compound; space group; case; functional; remark; result
intermetallic La2CoIr3; R-3m; -; DFT-r2SCAN; -; calculated energy gap 0.0 eV
ScZr2ZnN (scandium zirconium zinc nitride); P4/mmm; neutral vacant zirconium site (Va_Zr), 30-atom supercell, referenced to the pure elements; DFT-HSE06; doubtful: it includes the strain energy of another functional's geometry; formation enthalpy 2.3 eV
In5Al3P7As; R3m; Sn substituting for P (site 6 of 7), 1 in 28; DFT-r2SCAN; doubtful: the moment doesn't fit the electron count, so bands are partly filled on this k-mesh; "M_tot per cell 0.556 Bohr magnetons; largest single-site spin moment (m_max) 0.119 Bohr magnetons"
O1 Te1 Zr1; P4/nmm; -; mTASK; -; average electron effective mass 1.02 mₑ
triiron silicide; Fm-3m; ruthenium at the silicon position (Ru_Si), 1 out of 8; PBEsol+DMFT; -; "largest long-lived d-shell local moment in the paramagnetic state 2.291 Bohr magnetons; maximum instantaneous local moment of a d shell 2.584 Bohr magnetons"
(110) intermetallic IrRhIn2 surface; Fm-3m; 6.8 Å thick film; PBEsol+DMFT; -; "largest long-lived d-shell local moment in the paramagnetic state 0.142 Bohr magnetons; maximum instantaneous local moment of a d shell 1.160 Bohr magnetons; mass enhancement m*/m 1.098"
YPt4Ge (yttrium platinum germanide); -; (001) slab, ≈14-Å-thick layer with the outermost Y substituted by Sc, indices in the ordered crystal's lattice basis; WC; -; E_vac − E_F 4.1 eV
(010) Ga2 S2 Te1 surface; Cc; 13.9 Å thick film; HSEsol; -; calculated min. direct gap 1.755 eV
Au1 Rb1 S2 Se1; C2/c; -; DFT-PBEsol; -; average electron effective mass 0.48 mₑ
(110) intermetallic ScNiSn surface; F-43m; 4.3 Å thick film; DFT-PBEsol; -; DOS within ~0.2 eV of E_F 1.125 states/eV per atom
Ba1 Br2 O6; C2/c; -; HSEsol; -; calculated energy gap 5.9 eV
Al4 Cd1 P4 Se1; R3m; neutral vacant phosphorus site (Va_P) (site 3 of 4), 40 atoms/cell; DFT-HSE06; -; calculated energy gap between occupied and unoccupied states 0.000 eV